Within DFT-r2SCAN, an ordered alloy with tellurium at a site fraction x = 1/16 on the molybdenum sublattice of molybdenum in Im3̄m, no. 229 (uncharged Mo₁₅Te ordered cell, symmetry Pm-3m, pulled along [100] under uniaxial stress) is found to have a separation of the neighboring molybdenum atoms pulled apart most under tensile loading to 0% strain of 3.221 Å, a separation of the neighboring molybdenum atoms pulled apart most under tensile loading to 1% strain of 3.257 Å, a separation of the neighboring molybdenum atoms pulled apart most under tensile loading to 2.5% strain of 3.311 Å, a separation of the neighboring molybdenum atoms pulled apart most under tensile loading to 5% strain of 3.403 Å, a separation of the neighboring molybdenum atoms pulled apart most under tensile loading to 7.5% strain of 3.496 Å and a separation of the neighboring molybdenum atoms pulled apart most under tensile loading to 10% strain of 3.595 Å.